Within rev-vdW-DF2, adsorbed SiHF on the Si termination of C49-TiSi2(021) (indexed with a < c < b) is found to have a net Bader charge on the adsorbate of 0.01 e, a work function change on adsorption (one adsorbate per 1.36 nm²) of 0.04 eV and a highest harmonic wavenumber of the adsorbate of 2104 cm-1. SiH on the (111) surface of molybdenum was studied in rev-vdW-DF2, where its net Bader charge on the adsorbate equals -0.57 e, its work function change on adsorption (one adsorbate per 1.2 nm²) equals 0.12 eV and its highest harmonic wavenumber of the adsorbate equals 1258 cm-1. PH3 adsorbed on a free monolayer of WSe2 (coverage 0.66 per nm², intact) was studied in r²SCAN+rVV10, where its net Bader charge on the adsorbate equals 0.00 e and its vacuum level shift on adsorption equals -0.10 eV. Within r²SCAN+rVV10, ZnEt2 adsorbed on bare rutile TiO2(110) (coverage 0.87 per nm², intact) (remark: at best metastable, as a reacted form is lower in r2SCAN+rVV10) is found to have a net Bader charge on the adsorbate of 0.06 e and a vacuum level shift on adsorption of -0.13 eV. Within rev-vdW-DF2, CH2C(O)CHC(CH)O on the (111) surface of rhodium is found to have a net Bader charge on the adsorbate of -0.72 e, a work function change on adsorption (one adsorbate per 1.01 nm²) of 0.37 eV and a highest harmonic wavenumber of the adsorbate of 3086 cm-1. SiHOC(CH3)(CHC(CH3)(O)) adsorbed on Ru(0001) was studied in rev-vdW-DF2, where its net Bader charge on the adsorbate equals -0.37 e, its work function change on adsorption (one adsorbate per 1.02 nm²) equals -0.73 eV and its highest harmonic wavenumber of the adsorbate equals 3041 cm-1. Within r²SCAN+rVV10, MeOH adsorbed on fluorinated wurtzite ZnO(10-10), with 11.9 F per nm² (coverage 0.75 × 10¹⁴ cm⁻², molecular state) (remark: the surface is metastable, as it has a lower form) is found to have a net Bader charge on the adsorbate of 0.05 e and a vacuum level shift on adsorption of -0.43 eV. Within rev-vdW-DF2, SiH4 adsorbed on a (111) iridium surface already carrying 3.1 acetylacetonate groups per square nanometer (1.61 nm² cell, acac: acetylacetonate) (remark: a pose with a barely broken bond is lower; an adsorbed state may be short-lived; it may split as it lands; the layer has a lower arrangement that the search missed; the search may have missed a lower arrangement of the layer) is found to have a net Bader charge on the adsorbate of 0.01 e, a work function change on adsorption of 0.05 eV and a highest harmonic wavenumber of the adsorbate of 2200 cm-1. pyridine adsorbed on Si(100)-(2×1), with one F on each dimer atom (coverage 0.85 per nm², intact) was studied in r²SCAN+rVV10 (remark: at best metastable, as a reacted form is lower in r2SCAN+rVV10), where its net Bader charge on the adsorbate equals 0.05 e and its vacuum level shift on adsorption equals -1.73 eV. AlMe3 adsorbed on hydroxylated monoclinic HfO2(-111), with 2.3 terminal OH and 2.3 bridging OH per nm² (coverage 0.76 × 10¹⁴ cm⁻², molecular state) was studied in r²SCAN+rVV10, where its net Bader charge on the adsorbate equals 0.26 e and its vacuum level shift on adsorption equals 0.15 eV. CHNH2/θ-CuAl2(001) (Al-terminated) was studied in rev-vdW-DF2, where its net Bader charge on the adsorbate equals -1.50 e, its work function change on adsorption (one adsorbate per 1.46 nm²) equals -0.43 eV and its highest harmonic wavenumber of the adsorbate equals 3346 cm-1. Within r²SCAN+rVV10, (benzene)(1,3-cyclohexadiene)ruthenium adsorbed on TiN(111), with a full layer of NH in the places of the next N (coverage 1.08 × 10¹⁴ cm⁻², molecular state) (remark: an idealized termination) is found to have a net Bader charge on the adsorbate of -0.01 e and a work function change on adsorption of 0.05 eV. 1-methoxy-2-methyl-2-propanol adsorbed on bare Cu(111) (coverage 1.14 × 10¹⁴ cm⁻², molecular state) was studied in r²SCAN+rVV10, where its net Bader charge on the adsorbate equals -0.02 e and its work function change on adsorption equals -1.27 eV. Within rev-vdW-DF2, Al(CH3)3F on the γ-TiAl(110) surface terminated by Al is found to have a net Bader charge on the adsorbate of -0.97 e, a work function change on adsorption (one adsorbate per 1.37 nm²) of 0.59 eV and a highest harmonic wavenumber of the adsorbate of 2997 cm-1. Within r²SCAN+rVV10, hexafluoroacetylacetone (enol) adsorbed on bare α-Al2O3(0001) (coverage 0.73 per nm², intact) (remark: at best metastable, as a reacted form is lower in r2SCAN+rVV10; a bond of the surface opens) is found to have a net Bader charge on the adsorbate of -0.44 e and a vacuum level shift on adsorption of -0.01 eV. the Ni(PF3)4/NiAl(110) adsorption system (Al/Ni-terminated, precovered with 21.9 Ni atoms nm⁻²) (supercell area of 1.64 nm²) was studied in rev-vdW-DF2 (remark: the program warned about an electronic state), where its net Bader charge on the adsorbate equals -0.11 e, its work function change on adsorption equals -0.11 eV and its highest harmonic wavenumber of the adsorbate equals 891 cm-1.